First-principles data

Si(100)-(2×1):F with one F on each dimer atom, etch step (*Ge)(*Si)SiF2 → the surface without it + SiF2(g) (SiF2 leaving; once the site has reacted with 1 F2; Ge in place of one of the site's Si neighbours), cell area 1.18 nm²
functional: r2SCAN+rVV10
remark: this method missed its lab check on barriers; no saddle was found
activation barrier: 3.15 eV
highest overall barrier between any state and a later state, with the desorption step counted: 3.15 eV